Simulation summary

Ga1 Ti3 Zn2 (C2/m), silicon substituting for gallium, sublattice concentration 1/6
functional: BEEF-vdW
density of states N(E) averaged over approximately EF ± 0.4 eV: 0.902 states/eV per atom

WMo4N5 (P-6m2), neutral Mo vacancy (site 1 of 2), 40-atom cell
functional: PBEsol
density of states N(E) averaged over approximately EF ± 0.4 eV: 0.499 states/eV per atom

UCuGa (P63/mmc), (10-10) surface, 4.0 Å film
functional: PBEsol
theoretical energy gap: 0.00 eV

Lu2 O3(0001) (R-3c), 9.8 Å thick layer
functional: PBEsol
surface formation energy: 1.68 J m⁻²